Calculated properties

La$_{2}$Ru$_{3}$Pt$_{3}$B$_{4}$ (lanthanum ruthenium platinum boride) in P6/mmm / PBE (remark: doubtful: it includes the strain energy of another functional's geometry) / heat of formation: -0.48 eV atom⁻¹
rock-salt chromium nitride in Fm$\bar{3}$m / MACE-MPA-0 (machine-learned potential) (remark: not the ground state) / heat of formation: -0.39 eV atom⁻¹; vs measured: formation enthalpy -117.2 kJ/mol (298 K)